| compound | symmetry | case | theory | remark | result |
|---|---|---|---|---|---|
| MnNi5 | Cmmm | (010) slab, 10.5 Å thick film | DFT-HSE06 | - | magnetic moment 1.4 μB/atom |
| Ir2Ag3PtNi2Al8 | Amm2 | - | vdW-DF2 | doubtful: it includes the strain energy of another functional's geometry | excess enthalpy over a mechanical mixture of I4mm IrPt2NiAl4 and I4mm IrAg2NiAl4 -12.86 meV atom⁻¹ |
| TiRhCoZn | F-43m | (110) surface, 10.4 Å film | DFT-PBEsol | - | theoretical bandgap 0.0 eV |
| Pt6Ni5Si | Cmmm | (010) slab, 5.8 Å thick film | DFT (LDA) | - | WF 5.4 eV |
| CsCl-type PdCu | - | substitutional Au on the Pd site, 1-in-16 replacement | r2SCAN+SOC | doubtful | average DOS within approximately ±0.4 eV of the Fermi level 0.725 states/eV per atom |
| ordered In0.75Al0.25As0.75Sb0.25 | Pmm2 | neutral In vacancy (next to 3 As and 1 Sb), 32-atom simulation cell, with respect to the elemental phases | optB86b-vdW | doubtful: it includes the strain energy of another functional's geometry | E_f 2.7 eV |
| SnSi7 | P21/m | In substituting for Sn, 1 in 8 | mBEEF | - | average DOS within approximately ±0.4 eV of the Fermi level 0.134 states/eV per atom |
| Ir3S8 | R-3 | As substituting for S (3-fold site), 1 in 24 | DFT-HSE06 | doubtful: the cell isn't fully relaxed | average DOS within approximately ±0.4 eV of the Fermi level 0.059 states/eV per atom |
| CoPt3Ni2Al5Cd | P1 | two solute atoms far from each other | HISS | not the ground state | average DOS within approximately ±0.4 eV of the Fermi level 0.190 states/eV per atom; spin polarization ratio near the Fermi energy 8.81 %; net spin magnetization integrated over the cell 5.652 μB; largest atomic spin magnetic moment 1.804 μB |
| ZrTi2Nb6 | C2/m | (010) slab, 9.2 Å thick film | HSE12s | doubtful: it includes the strain energy of another functional's geometry | specific surface energy 2.0 J m⁻² |
| HfZrCN | P3m1 | (11-20) slab, 6.4 Å thick film | BEEF-vdW | - | WF 3.6 eV |
| Ga2SSeTe | Cm | (010) slab, 5.8 Å thick film | DFT-r2SCAN | - | specific surface energy 0.4 J m⁻² |
| LaSc3N2O3 | Cm | - | DFT-r2SCAN | - | ΔEf -2.8 eV per atom |
| GeSi6C | R3m | (11-20) slab, 5.5 Å thick film | r2SCAN+SOC | - | theoretical bandgap 0.0 eV |
| ScW | P4/nmm | (100) slab, 11.2 Å thick film | DFT-PBEsol | - | average DOS within approximately ±0.2 eV of the Fermi level 1.261 states/eV per atom |
| Ag3Zn6GaB2O12 | I222 | - | DFT-PBEsol | - | ΔEf -1.4 eV per atom |
| RbNbCl6 | R-3 | - | AM05 | - | theoretical bandgap 2.3 eV |
| ordered Hf0.6Zr0.4S0.4Se1.6 | - | substitutional P on the Se site (site 4 of 8) in a sheet, x_P = 12.5% | DFT-r2SCAN | doubtful | WF 6.2 eV |
| LiAuS2 | C2/m | (100) slab, 16.8 Å thick film | MS0 | - | theoretical Eg (direct) 1.530 eV |
| LuScB2O6 | R-3 | - | DFT-r2SCAN | - | ⟨ε∞⟩ 3.438; zero-frequency electronic refractive index (directional average) 1.854; optical birefringence (extraordinary minus ordinary) -0.084 |
| C15 NbCr2 | Fd-3m | - | SCAN | - | average DOS within approximately ±0.4 eV of the Fermi level 1.039 states/eV per atom |
| KZnP | P63/mmc | (11-20) surface, 6.1 Å film | DFT-PBEsol | - | specific surface energy 0.6 J m⁻² |
| Sr2PdIn2 | - | thin (001)-oriented layer, ca. 11 Å thick, in the ordered crystal's own setting, outermost In sites occupied by Sn | DFT-PBEsol | - | average DOS within approximately ±0.2 eV of the Fermi level 0.537 states/eV per atom |
| NbCuTe2 | P2_1/m | (001) slab, 13.8 Å thick film | r2SCAN+SOC | - | specific surface energy 0.5 J m⁻² |